Calculated properties

Crystal; Symmetry; Theory; Remark; Enthalpy of formation [eV/atom]
Cd6S5Se; P3m1; revPBE; doubtful: it includes the strain energy of another functional's geometry; -0.59